Calculations on the reaction O-H* + HfCp(OMe)3 → O-Hf(C5H5)(OMe)2* + MeOH (HfCp(OMe)3 = (cyclopentadienyl)trimethoxohafnium) at a full inhibitor layer of acetic acid (bound by AcOH + OH* → C2H3O2* + H2O; 3.4 per nm²), less one molecule per cell, on amorphous SiO2 with 4.1 OH per nm² (1.45 nm² cell, gas at 10 Pa) with transition-state theory on ωB97M-V//r²SCAN+rVV10 (remark: not checked against measurements; one patch of a glass that a learned potential made; the slab has a lower form; with estimated vibrations) yield a log10 of the net rate per site in s⁻¹ at 150 °C, for this reaction in the absence of competing ones of 2.5, a log10 of the net rate per site in s⁻¹ at 250 °C, for this reaction in the absence of competing ones of 1.1 and a log10 of the net rate per site in s⁻¹ at 350 °C, for this reaction in the absence of competing ones of 0.2.